Crystal  Symmetry  Theory  Result
C₅H₇S₂Br  P-1  r2SCAN+D4  calculated density 1.93 g/cm³; decomposition energy (negative if stable) 69 meV atom⁻¹
K3CaHP2O8  C2/m  DD-r2SCANH  Eg^dir − Eg (DD-r2SCANH) 0.00 eV
BeSiP2  I-42d  PBE  shear modulus μ 71 GPa; Young's modulus of elasticity 170 GPa
Sr₆Au₂N₃Cl  P-3m1  r2SCAN  heat of formation -1.05 eV per atom